{"formula": "clean Pt(111)", "case": "surface Pt atom (bonded to 9 Pt, and to O of the adsorbate; level with the adsorbate-free surface's top heavy atom; one of 2 alike) beside the adsorbed product of the step H2O → OH* + H* (H2O dissociates at a bond to H), 0.94 nm⁻² coverage", "xc": "PBEsol ΔSCF on r²SCAN+rVV10 geometries", "remark": "the program warned about the relaxation's electronic state; the product may have lower forms", "EB(Pt 4f7/2) (EF = 0, calibrated to one experimental line) [eV]": 71.08, "binding energy offset of the platinum 4f7/2 photoemission peak from the substrate's own peak [eV]": 0.01}